Formula  Space group  Method  Result
Al2MgPdSc4  R-3m, #166  DFT-r2SCAN  principal EFG component V_zz at the Mg site -0.49 ×10²¹ V/m²; EFG asymmetry parameter η at the Mg site 0.00; absolute value of the nuclear quadrupole coupling constant of magnesium 2.34 MHz; highest-frequency Mg NQR line 0.703 MHz; principal EFG component V_zz at the Pd site 4.92 ×10²¹ V/m²; EFG asymmetry parameter η at the Pd site 0.00
LiFe3Cl9  Cc  r2SCAN+U+rVV10  principal EFG component V_zz at the Li site -0.061 ×10²¹ V/m²; EFG asymmetry parameter η at the Li site 0.60; absolute value of the nuclear quadrupole coupling constant of lithium 0.059 MHz; highest-frequency Li NQR line 0.031 MHz
Hf3Fe2Zn  P4/mmm  DFT-r2SCAN  principal EFG component V_zz at the Zn site 0.44 ×10²¹ V/m²; EFG asymmetry parameter η at the Zn site 0.00; absolute value of the nuclear quadrupole coupling constant of zinc 1.28 MHz; highest-frequency Zn NQR line 0.385 MHz
Ba2Ag2In  P4/mbm  DFT-r2SCAN  principal EFG component V_zz at the In site 4.69 ×10²¹ V/m²; EFG asymmetry parameter η at the In site 0.00; absolute value of the nuclear quadrupole coupling constant of indium 87.5 MHz; highest-frequency In NQR line 14.6 MHz
MnNi6Al  P4/mmm  DFT-r2SCAN  principal EFG component V_zz at the Mn site 0.03 ×10²¹ V/m²; principal EFG component V_zz at the Al site -0.12 ×10²¹ V/m²; EFG asymmetry parameter η at the Al site 0.00; absolute value of the nuclear quadrupole coupling constant of aluminum 0.413 MHz; highest-frequency Al NQR line 0.124 MHz
AlCoSc  Pnma, #62  DFT-r2SCAN  principal EFG component V_zz at the Sc site -2.11 ×10²¹ V/m²; EFG asymmetry parameter η at the Sc site 0.95; absolute value of the nuclear quadrupole coupling constant of scandium 11.2 MHz; highest-frequency Sc NQR line 2.17 MHz; principal EFG component V_zz at the Co site -2.18 ×10²¹ V/m²; EFG asymmetry parameter η at the Co site 0.57
As6CaPt4  C2/c, #15  DFT-r2SCAN  principal EFG component V_zz at the Ca site -1.44 ×10²¹ V/m²; EFG asymmetry parameter η at the Ca site 0.47; absolute value of the nuclear quadrupole coupling constant of calcium 1.42 MHz; highest-frequency Ca NQR line 0.297 MHz
O4PRbSn  P21/m, #11  DFT-r2SCAN  principal EFG component V_zz at the P site -2.92 ×10²¹ V/m²; EFG asymmetry parameter η at the P site 0.17
AsCuSe  P-3m1, #164  DFT-r2SCAN  principal EFG component V_zz at the Cu site 4.28 ×10²¹ V/m²; EFG asymmetry parameter η at the Cu site 0.00; absolute value of the nuclear quadrupole coupling constant of copper 22.8 MHz; highest-frequency Cu NQR line 11.4 MHz; principal EFG component V_zz at the As site -16.7 ×10²¹ V/m²; EFG asymmetry parameter η at the As site 0.00
CDyRu2Si  Cmcm, #63  DFT-r2SCAN  principal EFG component V_zz at the Ru site -8.37 ×10²¹ V/m²; EFG asymmetry parameter η at the Ru site 0.50; absolute value of the nuclear quadrupole coupling constant of ruthenium 93.1 MHz; highest-frequency Ru NQR line 26.8 MHz; principal EFG component V_zz at the Si site 1.84 ×10²¹ V/m²; EFG asymmetry parameter η at the Si site 0.33
Ba3NiSn4  Pmmn, #59  DFT-r2SCAN  principal EFG component V_zz at the Ni site 2.57 ×10²¹ V/m²; EFG asymmetry parameter η at the Ni site 0.78; absolute value of the nuclear quadrupole coupling constant of nickel 10.1 MHz; highest-frequency Ni NQR line 5.53 MHz
NbRu5Si2Y2  P4/mbm, #127  DFT-r2SCAN  principal EFG component V_zz at the Y site 9.00 ×10²¹ V/m²; EFG asymmetry parameter η at the Y site 0.58; principal EFG component V_zz at the Nb site -1.76 ×10²¹ V/m²; EFG asymmetry parameter η at the Nb site 0.00; absolute value of the nuclear quadrupole coupling constant of niobium 13.6 MHz; highest-frequency Nb NQR line 2.26 MHz
Al2LaPt  Cmcm, #63  DFT-r2SCAN  principal EFG component V_zz at the La site 17.2 ×10²¹ V/m²; EFG asymmetry parameter η at the La site 0.97; absolute value of the nuclear quadrupole coupling constant of lanthanum 85.7 MHz; highest-frequency La NQR line 16.5 MHz; principal EFG component V_zz at the Al site 2.52 ×10²¹ V/m²; EFG asymmetry parameter η at the Al site 0.16
FeNiPtTa  Pmmm, #47  DFT-r2SCAN  principal EFG component V_zz at the Ni site 1.48 ×10²¹ V/m²; EFG asymmetry parameter η at the Ni site 0.19; absolute value of the nuclear quadrupole coupling constant of nickel 5.80 MHz; highest-frequency Ni NQR line 2.91 MHz
CaMg4  Immm, #71  DFT-r2SCAN  principal EFG component V_zz at the Ca site -0.72 ×10²¹ V/m²; EFG asymmetry parameter η at the Ca site 0.32; absolute value of the nuclear quadrupole coupling constant of calcium 0.708 MHz; highest-frequency Ca NQR line 0.150 MHz
F6MnMo  P-1, #2  r2SCAN+U  principal EFG component V_zz at the Mn site -3.19 ×10²¹ V/m²; EFG asymmetry parameter η at the Mn site 0.24; absolute value of the nuclear quadrupole coupling constant of manganese 25.4 MHz; highest-frequency Mn NQR line 7.54 MHz; principal EFG component V_zz at the Mo site -16.0 ×10²¹ V/m²; EFG asymmetry parameter η at the Mo site 0.01
AlInMg4Pd2  P-6m2, #187  DFT-r2SCAN  principal EFG component V_zz at the In site 23.9 ×10²¹ V/m²; EFG asymmetry parameter η at the In site 0.00; absolute value of the nuclear quadrupole coupling constant of indium 446 MHz; highest-frequency In NQR line 74.4 MHz; principal EFG component V_zz at the Al site 4.52 ×10²¹ V/m²; EFG asymmetry parameter η at the Al site 0.00
Eu2Na3Sb3Sr  Amm2, #38  r2SCAN+rVV10  principal EFG component V_zz at the Sr site 4.82 ×10²¹ V/m²; EFG asymmetry parameter η at the Sr site 0.22; absolute value of the nuclear quadrupole coupling constant of strontium 35.6 MHz; highest-frequency Sr NQR line 5.91 MHz; principal EFG component V_zz at the Eu site 10.2 ×10²¹ V/m²; EFG asymmetry parameter η at the Eu site 0.05
Cu3Sn  P63/mmc, #194  DFT-r2SCAN  principal EFG component V_zz at the Cu site -0.79 ×10²¹ V/m²; EFG asymmetry parameter η at the Cu site 0.57; absolute value of the nuclear quadrupole coupling constant of copper 4.18 MHz; highest-frequency Cu NQR line 2.20 MHz; principal EFG component V_zz at the Sn site -1.45 ×10²¹ V/m²; EFG asymmetry parameter η at the Sn site 0.00
As2Co2Sc  P4/nmm, #129  DFT-r2SCAN  principal EFG component V_zz at the Sc site -0.01 ×10²¹ V/m²
Al6Au8Pd  R-3, #148  DFT-r2SCAN  principal EFG component V_zz at the Pd site -2.23 ×10²¹ V/m²; EFG asymmetry parameter η at the Pd site 0.00; absolute value of the nuclear quadrupole coupling constant of palladium 35.6 MHz; highest-frequency Pd NQR line 10.7 MHz; principal EFG component V_zz at the Al site 1.15 ×10²¹ V/m²; EFG asymmetry parameter η at the Al site 0.19
N2Sn5Sr6  Pmmn, #59  DFT-r2SCAN  principal EFG component V_zz at the N site -2.12 ×10²¹ V/m²; EFG asymmetry parameter η at the N site 0.75; absolute value of the nuclear quadrupole coupling constant of nitrogen 1.05 MHz; highest-frequency N NQR line 0.979 MHz
PdRhS4V  Imma, #74  DFT-r2SCAN  principal EFG component V_zz at the Rh site -2.49 ×10²¹ V/m²; EFG asymmetry parameter η at the Rh site 0.59; principal EFG component V_zz at the V site -2.94 ×10²¹ V/m²; EFG asymmetry parameter η at the V site 0.94; absolute value of the nuclear quadrupole coupling constant of vanadium 3.69 MHz; highest-frequency V NQR line 0.716 MHz
Co3Ga9Sc2  C2/c, #15  DFT-r2SCAN  principal EFG component V_zz at the Sc site 0.63 ×10²¹ V/m²; EFG asymmetry parameter η at the Sc site 0.17; absolute value of the nuclear quadrupole coupling constant of scandium 3.34 MHz; highest-frequency Sc NQR line 0.714 MHz
C10H8N2O  P-1, #2  r2SCAN+rVV10  principal EFG component V_zz at the O site 14.4 ×10²¹ V/m²; EFG asymmetry parameter η at the O site 0.09; absolute value of the nuclear quadrupole coupling constant of oxygen 8.90 MHz; highest-frequency O NQR line 2.67 MHz
Ag2O8P2Zr  P-3, #147  DFT-r2SCAN  principal EFG component V_zz at the P site -2.79 ×10²¹ V/m²; EFG asymmetry parameter η at the P site 0.00
C2S3SeY6  C2/m, #12  DFT-r2SCAN  principal EFG component V_zz at the C site 0.26 ×10²¹ V/m²; EFG asymmetry parameter η at the C site 0.93; principal EFG component V_zz at the Se site 2.55 ×10²¹ V/m²; EFG asymmetry parameter η at the Se site 0.35
Ba2MgPd3As4  P-4m2  DFT-r2SCAN  principal EFG component V_zz at the Ba site -2.62 ×10²¹ V/m²; EFG asymmetry parameter η at the Ba site 0.87; absolute value of the nuclear quadrupole coupling constant of barium 15.0 MHz; highest-frequency Ba NQR line 8.38 MHz; principal EFG component V_zz at the Mg site 0.19 ×10²¹ V/m²; EFG asymmetry parameter η at the Mg site 0.00
CrFe2Rh2  C2/c, #15  DFT-r2SCAN  principal EFG component V_zz at the Cr site -0.89 ×10²¹ V/m²; EFG asymmetry parameter η at the Cr site 0.10; absolute value of the nuclear quadrupole coupling constant of chromium 3.22 MHz; highest-frequency Cr NQR line 1.61 MHz; principal EFG component V_zz at the Fe site 1.34 ×10²¹ V/m²; EFG asymmetry parameter η at the Fe site 0.66
Ag2BrF2  Immm, #71  DFT-r2SCAN  principal EFG component V_zz at the Ag site -8.84 ×10²¹ V/m²; EFG asymmetry parameter η at the Ag site 0.50; principal EFG component V_zz at the Br site -43.1 ×10²¹ V/m²; EFG asymmetry parameter η at the Br site 0.17; absolute value of the nuclear quadrupole coupling constant of bromine 321 MHz; highest-frequency Br NQR line 161 MHz
BaSi2O2N2  Pbcn  DFT-r2SCAN  principal EFG component V_zz at the O site 3.01 ×10²¹ V/m²; EFG asymmetry parameter η at the O site 0.40; absolute value of the nuclear quadrupole coupling constant of oxygen 1.86 MHz; highest-frequency O NQR line 0.543 MHz; principal EFG component V_zz at the N site -3.62 ×10²¹ V/m²; EFG asymmetry parameter η at the N site 0.07
H2O3PTl  Pna21, #33  DFT-r2SCAN  principal EFG component V_zz at the Tl site -9.98 ×10²¹ V/m²; EFG asymmetry parameter η at the Tl site 0.83; principal EFG component V_zz at the P site 4.09 ×10²¹ V/m²; EFG asymmetry parameter η at the P site 0.25